DFT results

At the r2SCAN level, K2PdO3 (space group P6_3/mcm, no. 193) shows a mean Bader charge (K) of 0.83 e, a mean Bader charge (Pd) of 1.38 e and a mean Bader charge (O) of -1.02 e.